| formula | symmetry | case | theory | remark | result |
|---|---|---|---|---|---|
| AgCu₄Gd | F4̄3m, No. 216 | Au_Cu, 1 of 16 replaced | DFT (PBEsol) | - | substitution energy -0.5 eV |
| NbO₁₀TaV₂ | P1, No. 1 | neutral Vac_O (site 7 of 10), 28 atoms per supercell, pure elements as reference | DFT (r2SCAN) | - | formation energy 1.6 eV |
| Fe₂LaO₆Sc | R3, No. 146 | neutral Sc_Fe (site 1 of 2), 40 atoms/cell | r2SCAN0 | doubtful | calculated widest gap near the Fermi level 4.220 eV; calculated gap between filled and empty levels 4.220 eV; net spin moment of the cell 25 μB; largest spin moment on one atom 4.285 μB |
| (101̄0)-oriented Co₄TaW surface | P6₃mc, No. 186 | 8.1 Å thick | hybrid DFT (HSE06) | - | calculated band gap 0.0 eV |
| Cu₄La₅Zn | P4/mmm, No. 123 | - | MACE-MPA-0 (machine-learned potential) | - | volume 25 Å³ per atom |
| Al₂PdSc₄Zn | R3̄m, No. 166 | neutral V_Al, 32 atoms per supercell, pure elements as reference | hybrid DFT (HSE06) | doubtful: it includes the strain energy of another functional's geometry | formation energy 1.6 eV |
| (0 0 1)-oriented TaTi surface | P4/nmm, No. 129 | 6.4 Å thick | DFT (PBEsol) | - | work function 3.3 eV |
| La₄SSeTe₂ | P2/m, No. 10 | I_Se, 1 of 4 replaced | DFT (PBEsol) | doubtful: the average over energy may be far from the value at the Fermi level itself, and can even change the other way | density of states within about 0.4 eV of the Fermi level 0.579 states/eV per atom |
| C₈Hf₇Ti | P4/mmm, No. 123 | B_C (site 1 of 4), 1 of 16 replaced | r2SCAN+SOC | - | density of states within about 0.4 eV of the Fermi level 0.153 states/eV per atom |
| AuBa₂Cu₅Pt₄ | Cmmm, No. 65 | - | DFT (r2SCAN) | - | transverse speed of sound in a polycrystal 1.883 km/s; elastic Debye temperature 238.3 K |
| HgS₂Te₂Zn₃ | Cm, No. 8 | - | DFT (PBEsol) | - | volume 25 Å³ per atom |
| IrRh2Ni2Al5 | P4/mmm | (110) surface, 8.3 Å film | DFT (LDA) | - | calculated band gap 0.0 eV |
| TiTa2Mo6 | P-31m | (11-20) surface, 7.7 Å film | DFT (r2SCAN) | - | mean distance to the nearest neighbour 2.544 Å; distance between the film's outermost nuclei 6.124 Å; shortest distance between two atoms 2.473 Å |
| Ca₃Ga₄Mg₂ | C2/m, No. 12 | - | N12 | - | density of states within about 0.4 eV of the Fermi level 0.496 states/eV per atom |
| AlMn₂Mo | Fm3̄m, No. 225 | - | DFT (r2SCAN) | doubtful | volume 14 Å³ per atom |
| GePt₂Si₂ | P1̄, No. 2 | neutral V_Si (5-fold site), 30 atoms per supercell, pure elements as reference | hybrid DFT (HSE06) | doubtful: it includes the strain energy of another functional's geometry | formation energy 2.0 eV |